DFT results

Within LDA on r2SCAN+rVV10 geometries, a freestanding (011)-oriented HfO$_{2}$ thin film 8 cation layers thick, cut from the ferroelectric orthorhombic Pca2_1 phase (polar c axis, coverage of 3 H$_{2}$O per 37 Å² on each face) (remark: the same calculation in r2SCAN+rVV10 missed its lab check; includes the effect of the field from its faces' net charge; the bare film is only metastable) is found to have an energy of adsorption on the initially bare film, per H$_{2}$O (negative when energetically favoured) of -1.794 eV.